First-principles data

crystal	symmetry	system	method	result	expt.
Y3GaSe4S2	P1	+1.2% biaxial strain in the (001) plane	HSE06	calculated band-gap energy 2.5 eV	-
Cu7Al	I4/mmm	-	HSE12	electronic DOS in a window of about ±0.2 eV centered on the Fermi energy 0.190 states/eV per atom	-
wurtzite cadmium oxide	-	started as Cmc21	PBEsol	elastic tensor component C44 17.67 GPa; energy relative to wurtzite 0.000 meV/atom; polycrystalline Poisson's ratio ν (Hill average) 0.426; polycrystalline longitudinal sound velocity 4.352 km/s; polycrystalline shear wave velocity 1.565 km/s; elastic Debye temperature θD 208.8 K	CdO (cubic, Fm-3m): Debye temperature = 415 K
niobium trisulfide	Cmcm	-	PBEsol+DMFT	maximum long-time d-shell magnetic moment in the paramagnetic phase 0.072 μ_B; largest instantaneous d-electron local moment 1.641 μ_B; quasiparticle mass enhancement 1.076	-